Task: estimate the PET-OMAD-S (machine-learned potential) result for Hf2TiC3 (space group P-3m1) (biaxially strained by +0.75% in the (0001) plane).
Answer: atomic volume 11.6 A^3/atom